DFT results

Formula; Symmetry; System; Theory; Remark; Result
Cu-Zn compound Cu3Zn; #47; (110) slab, thickness t = 8.4 Å; GGA-PBEsol; -; "mean nearest-neighbour (NN) spacing 2.527 Å; slab thickness between the outermost nuclei 6.609 Å; minimum distance between any two atoms 2.515 Å"
TiO2; -; (110) film, about 10 Å thick, with Se for the outermost O; GGA-PBE; -; "mean nearest-neighbour (NN) spacing 1.998 Å; out-of-plane distance between the outermost atoms 10.86 Å; substituent–host nearest-neighbor distance in the film 2.555 Å"
TiMoGe2Si2(100) surface; #5; thickness t = 8.4 Å; GGA-PBE; -; "mean nearest-neighbour (NN) spacing 2.561 Å; slab thickness between the outermost nuclei 7.051 Å; minimum distance between any two atoms 2.538 Å"
B1 zinc monoxide(110) surface; -; thickness t = 7.6 Å; GGA-PBEsol; -; "mean nearest-neighbour (NN) spacing 2.061 Å; slab thickness between the outermost nuclei 5.922 Å; minimum distance between any two atoms 2.040 Å"
rocksalt lead monotelluride(001) surface; #225; thickness t = 16.1 Å; GGA-PBEsol; -; "mean nearest-neighbour (NN) spacing 3.109 Å; slab thickness between the outermost nuclei 12.86 Å; minimum distance between any two atoms 3.046 Å"
mercury(II) telluride (HgTe); -; film, in (110) orientation,, roughly 12 Å in thickness, outermost Te sites occupied by Se; GGA-PBEsol; -; "mean nearest-neighbour (NN) spacing 2.709 Å; out-of-plane distance between the outermost atoms 9.156 Å; substituent–host nearest-neighbor distance in the film 2.635 Å"
IrAsI; #156; 2D sheet, 3L; PBE+D3(BJ); -; "mean nearest-neighbour (NN) spacing 2.561 Å; mean interlayer distance 5.391 Å"
metallic lithium (Li); -; film, in (110) orientation,, roughly 7 Å in thickness, outermost Li sites occupied by Ag; GGA-PBE; -; "mean nearest-neighbour (NN) spacing 2.644 Å; out-of-plane distance between the outermost atoms 4.018 Å; substituent–host nearest-neighbor distance in the film 2.644 Å"
rocksalt indium mononitride(001) surface; -; thickness t = 18.6 Å; r²SCAN; -; "mean nearest-neighbour (NN) spacing 2.323 Å; slab thickness between the outermost nuclei 16.31 Å; minimum distance between any two atoms 2.311 Å"
silver monochloride (AgCl); -; film, in (001) orientation,, roughly 11 Å in thickness, outermost Ag sites occupied by Li; r²SCAN; -; "mean nearest-neighbour (NN) spacing 2.559 Å; out-of-plane distance between the outermost atoms 8.173 Å; substituent–host nearest-neighbor distance in the film 2.443 Å"
Sr2N; R-3m; (11-20) surface, 9.5 Å film; GGA-PBEsol; -; "mean nearest-neighbour (NN) spacing 2.406 Å; slab thickness between the outermost nuclei 7.644 Å; minimum distance between any two atoms 2.325 Å"
WC-type NbN; P-6m2; (11-20) surface, 7.4 Å film; GGA-PBE; -; "mean nearest-neighbour (NN) spacing 2.148 Å; slab thickness between the outermost nuclei 5.727 Å; minimum distance between any two atoms 2.057 Å"
ZrSSe; #156; 2D sheet, 2L; PBE+D3(BJ); -; "mean nearest-neighbour (NN) spacing 2.598 Å; out-of-plane distance between the outermost atoms 8.957 Å; mean interlayer distance 5.905 Å"
Al3B2P5(100) surface; #44; thickness t = 7.2 Å; GGA-PBE; -; "mean nearest-neighbour (NN) spacing 2.112 Å; slab thickness between the outermost nuclei 6.418 Å; minimum distance between any two atoms 1.932 Å"
titanium molybdenum nitride TiMoN2; #164; (10-10) slab, thickness t = 7.4 Å; GGA-PBEsol; -; "mean nearest-neighbour (NN) spacing 2.068 Å; slab thickness between the outermost nuclei 6.123 Å; minimum distance between any two atoms 1.982 Å"
tantalum rhodium telluride TaRhTe4; #31; 2D sheet, 2L; PBE+D3(BJ); -; "mean nearest-neighbour (NN) spacing 2.694 Å; out-of-plane distance between the outermost atoms 10.48 Å; mean interlayer distance 6.476 Å"
InScSe3; P63/mmc; (11-20) surface, 4.3 Å film; GGA-PBEsol; -; "mean nearest-neighbour (NN) spacing 2.586 Å; slab thickness between the outermost nuclei 2.637 Å; minimum distance between any two atoms 2.475 Å"
nickel monosilicide (NiSi); -; film, in (100) orientation,, roughly 8 Å in thickness, outermost Si sites occupied by Al; GGA-PBEsol; -; "mean nearest-neighbour (NN) spacing 2.280 Å; out-of-plane distance between the outermost atoms 6.831 Å; substituent–host nearest-neighbor distance in the film 2.332 Å"
Cd3ZnS2Se2(010) surface; #8; thickness t = 10.3 Å; GGA-PBEsol; -; "mean nearest-neighbour (NN) spacing 2.428 Å; slab thickness between the outermost nuclei 8.801 Å; minimum distance between any two atoms 2.244 Å"
nickel (Ni); -; (001) slab, thickness t = 10.6 Å; GGA-PBE; -; "mean nearest-neighbour (NN) spacing 2.456 Å; slab thickness between the outermost nuclei 8.683 Å; minimum distance between any two atoms 2.440 Å"
ZrTiO4; P21/m; (010) surface, 5.4 Å film; GGA-PBEsol; -; "mean nearest-neighbour (NN) spacing 1.862 Å; slab thickness between the outermost nuclei 4.952 Å; minimum distance between any two atoms 1.790 Å"
MnCu; R-3m; (11-20) surface, 7.7 Å film; GGA-PBE; not the ground state; "mean nearest-neighbour (NN) spacing 2.526 Å; slab thickness between the outermost nuclei 6.789 Å; minimum distance between any two atoms 2.475 Å"
La3Sn; Pm-3m; (111) surface, 11.7 Å film; GGA-PBE; -; "mean nearest-neighbour (NN) spacing 3.426 Å; slab thickness between the outermost nuclei 8.720 Å; minimum distance between any two atoms 3.354 Å"
elemental ruthenium (Ru); #225; (001) slab, thickness t = 16.9 Å; GGA-PBEsol; -; "mean nearest-neighbour (NN) spacing 2.614 Å; slab thickness between the outermost nuclei 14.91 Å; minimum distance between any two atoms 2.578 Å"
δ-tungsten mononitride(11-20) surface; #187; thickness t = 8.6 Å; GGA-PBE; -; "mean nearest-neighbour (NN) spacing 2.140 Å; slab thickness between the outermost nuclei 7.050 Å; minimum distance between any two atoms 2.099 Å"
chromium manganese telluride CrMnTe2; #123; (110) slab, thickness t = 5.7 Å; GGA-PBE; -; "mean nearest-neighbour (NN) spacing 2.756 Å; slab thickness between the outermost nuclei 3.284 Å; minimum distance between any two atoms 2.752 Å"
L12 ScIn3; Pm-3m; (111) surface, 7.7 Å film; GGA-PBEsol; -; "mean nearest-neighbour (NN) spacing 3.080 Å; slab thickness between the outermost nuclei 5.452 Å; minimum distance between any two atoms 3.015 Å"
Ru-Ni compound Ru3Ni; #47; (110) slab, thickness t = 8.6 Å; GGA-PBEsol; -; "mean nearest-neighbour (NN) spacing 2.539 Å; slab thickness between the outermost nuclei 6.394 Å; minimum distance between any two atoms 2.502 Å"
aluminum orthotantalate (AlTaO4); #12; (001) slab, thickness t = 18.5 Å; GGA-PBEsol; -; "mean nearest-neighbour (NN) spacing 1.867 Å; slab thickness between the outermost nuclei 16.93 Å; minimum distance between any two atoms 1.794 Å"
zincblende gallium mononitride(110) surface; -; thickness t = 4.8 Å; GGA-PBEsol; -; "mean nearest-neighbour (NN) spacing 1.872 Å; slab thickness between the outermost nuclei 3.273 Å; minimum distance between any two atoms 1.842 Å"
body-centered tetragonal elemental tin(100) surface; #139; thickness t = 10.9 Å; GGA-PBE; -; "mean nearest-neighbour (NN) spacing 3.247 Å; slab thickness between the outermost nuclei 8.494 Å; minimum distance between any two atoms 3.197 Å"
Y2Re2AlSb; Amm2; (010) surface, 4.2 Å film; GGA-PBEsol; -; "mean nearest-neighbour (NN) spacing 2.668 Å; slab thickness between the outermost nuclei 3.954 Å; minimum distance between any two atoms 2.386 Å"